formula	symmetry	functional	remark	ΔE$_{mix}$ vs. Immm Sc$_2$ZrN$_2$ and Immm Sc$_2$HfN$_2$ [meV per atom]
monoclinic ordered Sc$_2$Hf$_{0.5}$Zr$_{0.5}$N$_2$	C2/m	TPSS	doubtful: it includes the strain energy of another functional's geometry	-0.087